Computed values

reaction [CH3][N]1[SiH2]2[N]([CH3])[C]12[CH3]* → [CH3][N]1[SiH]2[N]([CH3])[C]12[CH3]* + H* on Ni/Si-terminated NiSi(010) (axes b < a < c) by harmonic transition-state theory on rev-vdW-DF2 (remark: this method missed its lab check on barriers; a pose with a barely broken bond is lower) → base-10 logarithm of the per-site reverse rate constant in s⁻¹ at 300 °C and unit coverages 7.9
the reaction SiHCl3* → SiCl3* + H* on Si-terminated NiSi2(111) precovered with 15.6 Ni per nm², 1.15 nm² cell by harmonic transition-state theory on RPBE//rev-vdW-DF2 (remark: only an estimate, as no saddle converged; may be too fast, as any rise to the separated fragments isn't counted; a reactant or product has no intact minimum) → base-10 logarithm of the per-site reverse rate constant in s⁻¹ at 300 °C and unit coverages 11.9
TiSi₂(131) surface step SiH₃OCH(CH₃)₂(ad) → SiH₂OCH(CH₃)₂(ad) + H(ad) (Strukturbericht C54, Si/Ti-terminated, cell edges a < b < c) by harmonic transition-state theory on rev-vdW-DF2 (remark: this method missed its lab check on barriers) → base-10 logarithm of the per-site reverse rate constant in s⁻¹ at 300 °C and unit coverages 8.2, log10 of the reactive sticking probability at 300 °C 0.0
the reaction SiH2I2* → SiH2I* + I* on Si-terminated CoSi2(111) precovered with 3.4 (EtCp) per nm², 1.49 nm² cell by harmonic transition-state theory on optB88-vdW//rev-vdW-DF2 (remark: the same calculation in rev-vdW-DF2 missed its lab check on clean surfaces' barriers; the layer rearranges into a higher form than its reference, and a lower one may exist; the layer has a lower arrangement that the search missed; a lower path may have been missed; no saddle, and the path may rise further) → base-10 logarithm of the per-site reverse rate constant in s⁻¹ at 300 °C and unit coverages -11.6